Computed values

When the Ti4AuZn(110) surface in P4/mmm (film thickness 4.2 Å) is calculated with HSE06, the calculated band-gap energy is 0.00 eV.